Formula; Space group; Functional; Calculated energy gap [eV]
Cu4AsTe3; Cmm2, orthorhombic; HSE06; 0.00
RbTiCl3; P6_3/mmc, hexagonal; r²SCAN+rVV10; 0.73